1. Y3PSe2 (space group P-3m1): hybrid DFT (HSE06) calculated band gap 0.00 eV
2. rhombohedral Ba₄O₁₂OsRu₃ (space group R-3m): DFT (r2SCAN) cell volume per atom 13.6 Å³ per atom
3. rhombohedral DyLiS₂ (space group R-3m): r2SCAN shifted to the HSE06 gap real part of the refractive index at 589 nm with the electric field perpendicular to c 2.47, refractive index n_c at 589 nm 2.35
4. tetragonal CoGa₄Ir₃Y₂ (space group P-4m2): DFT (r2SCAN) (remark: metallic, and in good metals electrons carry most of the heat) ratio of bulk modulus to shear modulus 4.61, longitudinal wave velocity 4.20 km/s, speed of sound (transverse waves) 1.72 km/s, average sound velocity 1.95 km/s, Debye characteristic temperature 224 K, κ_ph,min 0.63 W/m-K
5. Sc2AsSe (space group R-3m): DFT (r2SCAN) per-atom electron population of the occupied Se(4p) states 4.8, occupied Se 4p band center relative to the Fermi level -4.88 eV
6. triclinic BrClPaSe₂ (space group P-1): r2SCAN+rVV10 VBM offset between the two spin channels 1.53 eV, CBM offset between the two spin channels 0.37 eV
7. orthorhombic AsLiMoO₆ (space group Pna2₁): DFT (r2SCAN) mean net atomic charge of Li from Bader analysis 0.91 e, mean net atomic charge of Mo from Bader analysis 2.82 e, mean net atomic charge of As from Bader analysis 2.86 e, mean net atomic charge of O from Bader analysis -1.10 e
8. monoclinic CaIO₄Re (space group C2/m): r2SCAN+rVV10 shifted to the HSE06 gap long-wavelength refractive index 1.87, electronic dielectric constant 3.48, refractive index at 589 nm 1.95, long-wavelength Δn 0.015, birefringence Δn at 589 nm 0.021, Abbe no. 9.9
9. trigonal Au₄BiLa₂Sn (space group P-3m1): DFT (r2SCAN) N(E_F) with SOC 0.38 per eV per atom
10. Pd15GaBi4 (space group P4/mmm): DFT (r2SCAN) free-carrier plasma frequency 3.18 eV, rms electron group velocity at E_F 3.21 ×10⁵ m/s, resistivity–mean free path product (ρλ) 18.2 ×10⁻¹⁶ Ω m², minimum plasma frequency 2.40 eV, plasma frequency along the direction where it is highest 3.51 eV, resistivity scaling figure of merit ρλ for the best axis 14.9 ×10⁻¹⁶ Ω m²
11. rhombohedral F₆Fr₂MnNi (space group R3m): r2SCAN+U Curie–Weiss temperature -56 K, magnon band width 21 meV, magnon stiffness 80 meV Å², magnetic exchange stiffness (A_ex) 0.37 pJ/m
12. orthorhombic Al₄BaO₇ (space group Pmn2₁): DFT (r2SCAN) energy spacing of the two uppermost valence bands 0.00 eV
13. Rb2GdTbTe4 (space group P-3m1): r2SCAN+rVV10 m_n* parallel to the (001) plane 0.54 m0, electron effective mass along [001] 0.72 m0
14. monoclinic Au₄PdSn (space group C2/m): DFT (r2SCAN) ε″ (interband, 3 eV) 10, ε″ (interband, 5 eV) 6.2
15. UTaB4 (space group P6/mmm): DFT (r2SCAN) V_zz at the Ta nucleus 2.61 ×10²¹ V/m², quadrupole asymmetry parameter for tantalum 0.00, abs(C_Q) for Ta 200 MHz, highest ν_NQR(Ta) 42.9 MHz, V_zz at the B nucleus 0.10 ×10²¹ V/m², quadrupole asymmetry parameter for boron 0.00
16. Sr2Pd4Zn3Al (space group P-4m2): DFT (r2SCAN) colour parameter L* 86, a* -3, color parameter b* 11, C*_ab 11